Calculated properties

| Compound | Symmetry | Case | Functional | Remark | Result |
|---|---|---|---|---|---|
| ordered In0.25Al0.75P | P-43m, cubic | La_Al center, ordered alloy | DFT-r2SCAN | - | QTAIM charge of the La atom with the defect in the +1 charge state 1.72 e; QTAIM charge of the La atom with the defect in the 0 charge state 1.71 e |
| LaCl3(10-10) | - | top La atom (originally bonded to 8 Cl) carrying 3 NMe2 (the surface has 3 Cl fewer), 1.96 nm² cell | r2SCAN+rVV10 | a state may be metastable | net Bader charge on the La atom 2.07 e; total ligand charge by Bader partitioning -1.72 e; outward relaxation of the La atom 0.67 Å; shortest lanthanum–surface bond length 2.95 Å; N_b(La–surface), remaining 4 |